First-principles data

Within transition-state theory with Eckart tunneling on r²SCAN-D4//ωB97X-D3(BJ), the gas-phase protolysis MoO(CH3O)Cl3 + CH3OH → MoO(CH3O)2Cl2 + HCl (remark: the same calculation in ωB97M-V missed its lab check on rates) is found to have a log10 k at 100 °C (high-pressure limit, k in cm³ molecule⁻¹ s⁻¹) of -13.3, a log10 k at 200 °C (high-pressure limit, k in cm³ molecule⁻¹ s⁻¹) of -13.6, a log10 k at 300 °C (high-pressure limit, k in cm³ molecule⁻¹ s⁻¹) of -13.7 and a log10 k at 400 °C (high-pressure limit, k in cm³ molecule⁻¹ s⁻¹) of -13.8.
the dissociation of adsorbed HfH(NH) into adsorbed Hf(NH) and H on the Hf/N-terminated HfN(100) surface was studied in r²SCAN+rVV10//rev-vdW-DF2 (remark: this method puts whole depositions too far uphill), where its reaction energy for separately adsorbed reactants and products equals 0.80 eV.
An ordered monolayer of the phosphonic acid C6H7O3P (R-PO(OH)2 → RPO3H* + H*, R = phenyl, H* on a surface anion) on uncoated hexagonal La₂O₃ (0001) was studied in rev-vdW-DF2 (remark: not checked against measurements; a small difference, which magnifies errors; at one density or more, protons moved, so the layer isn't quite the equation's product; at one density or more, includes a rearrangement of the surface), where its incremental reaction energy per added molecule (2.99 → 3.74 nm⁻², negative if exothermic) equals -3.6 eV and its incremental reaction energy per added molecule (3.74 → 4.99 nm⁻², negative if exothermic) equals 0.0 eV.
The Sb_Sn-Va_Sn complex in cassiterite (tin dioxide) (charge -2, spin 1/2, about C1 symmetry, nucleus: Sb with 6 O at 1.88 to 2.07 Å, part of the defect, 5.11 Å from the atom with the most spin) was studied in DD-PBE0 on HSE06 geometries (remark: not fully relaxed; the sign means little, as η is near 1), where its CQ(¹²¹Sb) equals -137 MHz.
Within r²SCAN+rVV10, the band of the Mo-O stretch of O bonded to Mo and Si (mixed with the Si-O stretch of O bonded to Mo and Si; one mode per cell) at the reacting site after the step O-MoCl4* + SiH4 → O-MoHCl3* + SiH3Cl (earlier: MoCl5 binds at O-H and loses Cl as HCl) on α-cristobalite SiO₂(101) surface with 4.9 single silanol groups per nm² (lateral cell size 1.6 nm²) (remark: the product may have lower forms) is found to have an average length of the bonds undergoing the stretching vibration of 1.787 Å.
Within transition-state theory on rev-vdW-DF2//r²SCAN+rVV10, the etch step *Ni + *Cl → NiCl(g) (the Ni is an adatom, and takes Cl from the terrace) on (111) surface of nickel carrying 1.2 Cl per nm² on the terrace (lateral cell area of 0.83 nm²) (remark: not checked against measurements; a higher saddle may lie on the way; the products lie above the transition state) is found to have a log10 k for crossing the barrier at 25 °C (k in s⁻¹) of 9.2, a log10 k for crossing the barrier at 250 °C (k in s⁻¹) of 10.6 and a log10 k for crossing the barrier at 600 °C (k in s⁻¹) of 11.4.
Within r²SCAN + defect scattering theory, interstitial O next to a vacancy of Al in Pt2Al3 in P-3m1 (vacancy on the 1a Al site) (remark: not checked against measurements; only metastable, as the same atoms are lower as a pair) is found to have an orientationally averaged specific residual resistivity (dilute limit) of 39.1 μΩ cm per at.%, a dρ_0,a/dc (c → 0) of 27.6 μΩ cm per at.% and a c-axis residual resistivity per atomic percent in the dilute limit of 62.3 μΩ cm per at.%.
(0001)-oriented wurtzite Al₀.₆₇Sc₀.₃₃N between shorted (111)-oriented platinum electrodes (8 cation planes thick, ordered alloy with zigzag chains of the rarer cation, fcc Pt strained to fit the film, single domain, with 1/3 F added for each outermost cation at its top interface, at the top electrode) was studied in r²SCAN+rVV10 (remark: this method missed its lab check; an interface reacted; includes any change in the interface's bonding), where its n-type Schottky barrier for P away from the electrode relative to P toward it equals 1.13 eV and its λ_eff equals 0.049 Å.
Within HSE06 ΔSCF on r²SCAN geometries, an In atom (neighbours O at 2.12, 2.15, 2.19, 2.20 and 2.39 Å; H at 1.80 Å; nearest metal In at 3.27 Å; 1.8 Å from the defect) at interstitial H (charge -1; as H on metal; nearest metals In at 1.8 Å, In at 2.1 Å, In at 3.1 Å, Ga at 3.3 Å and Ga at 3.3 Å) in amorphous indium-gallium oxide (1:1 In:Ga) (remark: not checked against measurements; a learned potential made the glass; usually not the lowest form at this charge; includes a lasting rearrangement of the glass; without the cell's charged background, about 0.2 eV higher per unit of positive charge) is found to have an In 3d chemical shift in binding energy, referenced to the average of all In sites in the defect-free film of -0.38 eV.
The band of the umbrella of SiH3 bonded to Si (one mode per cell) at the reacting site after the step SiH3CH3(g) → SiH3* + CH3* (at the two atoms of one dimer (bare Si and bare Si)) on otherwise H-passivated Si(001)-(2×1) surface (lateral cell size 2.4 nm²) was studied in rev-vdW-DF2 (remark: the product may have lower forms), where its vibrational frequency in the harmonic approximation equals 832 cm^-1.
Within r²SCAN, C on O's site next to La on Hf's site in monoclinic HfO2 in P21/c (on the O site with 3 Hf neighbours at a mean 2.08 Å, net spin 1 μB at charge +2 and 2 μB at charge +1, in a metastable form at charge +2) (remark: it has rearranged away from the named sites; one charge is never the lowest (negative U); such barriers missed their lab check, and real ones can be far lower) is found to have an electron capture barrier from Marcus theory (initial charge state +2) of 0.53 eV.
SiH₂Cl₂ adsorbate on a clean amorphous Al₂O₃ substrate (intact molecule, surface coverage 0.90 nm^-2) was studied in ωB97M-V//r²SCAN+rVV10 (remark: not checked against measurements; one small patch, and a learned potential made the glass; at best metastable, as a reacted form is lower in r2SCAN+rVV10), where its E_ads (negative for stable adsorption) equals -0.67 eV.